Calculated properties

Task: estimate the r2SCAN on r2SCAN+rVV10 geometries result for a surface Hf atom (bonded to 5 F and 2 O, and to O of the adsorbate; 1.0 Å below the adsorbate-free surface's top heavy atom) beside intact adsorbed SiMe3(OMe) on fluorinated monoclinic HfO2(-111) with a surface F density of 18.3 × 10¹⁴ cm⁻² (0.76 nm⁻² coverage) (remark: the surface is metastable, as it has a lower form; a bond of the surface opens; less sure, as electrons probably drifted into a level that the hole pulls down).
Answer: Bader charge on Hf in the core-hole state, including the charge of the hole 2.96 e

Q: What does DFT (r2SCAN) give for B_Al-Hf_Al in wurtzite AlN [P63mc] (charge -1, atom: Hf with 4 N at 2.02 to 2.16 Å and 1 B at 2.35 Å, part of the defect) (remark: the ground state's spin is unsure)?
A: The Hf Bader charge q (ground state) is 2.10 e.